First-principles data

We ran TM on IrNi3Ru6Al2 [P3m1] and found that its density of states within about 0.4 eV of the Fermi level is 1.240 states/eV per atom.

We ran DFT (PBEsol) on Ru3Rh2Co7 [P3m1] and found that its density of states within about 0.4 eV of the Fermi level is 1.135 states/eV per atom, its spin polarisation near the Fermi level is -13.33 % and its largest spin moment on one atom is 1.817 μB.

When AcRuCoO6 [P312] is calculated with DFT (r2SCAN), the density of states within about 0.4 eV of the Fermi level is 0.322 states/eV per atom, the spin polarisation near the Fermi level is 92.23 % and the largest spin moment on one atom is 1.666 μB.

When Ba4BiO6 [R-3c] is calculated with hybrid DFT (HSE06), the density of states within about 0.4 eV of the Fermi level is 0.227 states/eV per atom, the shear modulus (Hill average) is 32.90 GPa, the Young's modulus (Hill average) is 86.18 GPa, the elastic constant C11 is 109.1 GPa, the elastic constant C12 is 54.09 GPa and the elastic constant C13 is 48.26 GPa.

We ran LAK on NbPt3S4Se4 [P-6m2] and found that its density of states within about 0.4 eV of the Fermi level is 0.569 states/eV per atom.

We ran DFT (r2SCAN) on Pb3Hg3S2Te4 [P4mm] and found that its density of states within about 0.4 eV of the Fermi level is 0.404 states/eV per atom.

We ran DFT (r2SCAN) on Ni2PdCu6Sn3 [Imm2] (P = 20 GPa) and found that its density of states within about 0.4 eV of the Fermi level is 0.372 states/eV per atom.

We ran DFT (PBEsol) on Ru2Rh4Ni5 [P-1] and found that its density of states within about 0.4 eV of the Fermi level is 1.474 states/eV per atom.

When hematophanite (Pb4Fe3O8Cl) is calculated with WC (remark: doubtful: the average over energy may be far from the value at the Fermi level itself, and can even change the other way), the density of states within about 0.4 eV of the Fermi level is 0.368 states/eV per atom.

When Ga4Sb3As7 [R3] (on the lattice of Ga4Al3As7) is calculated with DFT (PBEsol), the density of states within about 0.4 eV of the Fermi level is 0.365 states/eV per atom.

When Ti4Mn3Fe [I4/mmm] (-0.8% uniaxial strain along [001]) is calculated with DFT (PBEsol), the density of states within about 0.4 eV of the Fermi level is 1.048 states/eV per atom, the energy relative to the unstrained cell is 0.879 meV/atom and the uniaxial stress, positive in tension is -2.644 GPa.

When AgAu5In4Sb4 [P-1] (P = 3 GPa) is calculated with DFT (r2SCAN), the density of states within about 0.4 eV of the Fermi level is 0.356 states/eV per atom.

We ran DFT (PBEsol) on UAuSb2 [P4/nmm] (biaxially strained by +1% in the (001) plane) and found that its density of states within about 0.4 eV of the Fermi level is 1.674 states/eV per atom, its energy relative to the unstrained cell is 2.296 meV/atom and its mean in-plane stress, positive in tension is 1.478 GPa.

When ordered Ga2.5Al1.5N3As [Cm] is calculated with DFT (PBEsol), the density of states within about 0.4 eV of the Fermi level is 0.084 states/eV per atom.

We ran hybrid DFT (HSE06) on K2ZrTaN6 [P4/mmm] (P4/mmm configuration, 33% heteroatomic pairs) and found that its density of states within about 0.4 eV of the Fermi level is 0.800 states/eV per atom.

When Pt12Ag3Sn [P4/mmm] (on the lattice of Ni12Ag3Sn) is calculated with DFT (r2SCAN), the density of states within about 0.4 eV of the Fermi level is 0.537 states/eV per atom.

When Fe2TlTe3 [Cmcm] (up-up-down-down antiferromagnetic order) is calculated with MS0, the density of states within about 0.4 eV of the Fermi level is 0.493 states/eV per atom and the largest spin moment on one atom is 2.546 μB.

We ran r2SCAN+rVV10 on TiTaO4 [P2/c] and found that its density of states within about 0.4 eV of the Fermi level is 0.282 states/eV per atom, its spin polarisation near the Fermi level is 93.62 % and its largest spin moment on one atom is 0.836 μB.

When ordered Ta0.5Nb0.5Co2 [P-3m1] is calculated with rSCAN, the density of states within about 0.4 eV of the Fermi level is 1.205 states/eV per atom, the spin polarisation near the Fermi level is -17.99 % and the largest spin moment on one atom is 1.720 μB.

When In2BiS4 [Imma] (uniaxial strain ε = +4.5% along [010]) is calculated with hybrid DFT (HSE06) (remark: doubtful: the average over energy may be far from the value at the Fermi level itself, and can even change the other way), the density of states within about 0.4 eV of the Fermi level is 0.222 states/eV per atom.

When URuB4 [Cmmm] is calculated with hybrid DFT (HSE06), the density of states within about 0.4 eV of the Fermi level is 0.338 states/eV per atom.

When ordered PtNbMo0.5W0.5S6 [C2] is calculated with DFT-LDA, the density of states within about 0.4 eV of the Fermi level is 0.501 states/eV per atom.

We ran DFT (r2SCAN) on TiNbO4 [C2/m] and found that its density of states within about 0.4 eV of the Fermi level is 0.564 states/eV per atom.

We ran MS1 on CrPt9Cu2 [P4/mmm] and found that its density of states within about 0.4 eV of the Fermi level is 0.879 states/eV per atom, its spin polarisation near the Fermi level is 7.49 % and its largest spin moment on one atom is 2.632 μB.

When FePtCo14 [Amm2] is calculated with HISS, the density of states within about 0.4 eV of the Fermi level is 0.180 states/eV per atom, the spin polarisation near the Fermi level is 29.13 % and the largest spin moment on one atom is 3.461 μB.

We ran HSE06+D3(BJ) on ordered ZrPtSe2.5Te1.5 [P3m1] and found that its density of states within about 0.4 eV of the Fermi level is 0.196 states/eV per atom.

When Pt2Al [Pnma] (biaxially strained by +2.4% in the (010) plane) is calculated with hybrid DFT (HSE06), the density of states within about 0.4 eV of the Fermi level is 0.265 states/eV per atom.

When TiWS3Se [P3m1] (in the NbWS3Se lattice) is calculated with HSE06+D3(BJ), the density of states within about 0.4 eV of the Fermi level is 0.147 states/eV per atom.

When Mn3IrRhTe8 [Cm] (P = 4 GPa) is calculated with DFT (r2SCAN) (remark: doubtful: it relaxed to a cell whose proportions differ from the given one's by over 8%), the density of states within about 0.4 eV of the Fermi level is 0.381 states/eV per atom, the spin polarisation near the Fermi level is 42.58 % and the largest spin moment on one atom is 4.314 μB.

We ran DFT (r2SCAN) on RuAg7 [I4/mmm] and found that its density of states within about 0.4 eV of the Fermi level is 0.454 states/eV per atom, its shear modulus (Hill average) is 32.62 GPa, its Young's modulus (Hill average) is 89.05 GPa, its highest zone-centre vibration of the computed cell is 179.6 cm⁻¹, its largest spin moment on one atom is 1.711 μB and its Poisson's ratio (Hill average) is 0.365.

We ran vdW-DF2 on Ge5Se6 [R-3m] (remark: doubtful: it relaxed to a cell whose proportions differ from the given one's by over 8%) and found that its density of states within about 0.4 eV of the Fermi level is 0.402 states/eV per atom.

When Ti5NbIr6 [Immm] is calculated with rVV10, the density of states within about 0.4 eV of the Fermi level is 0.629 states/eV per atom.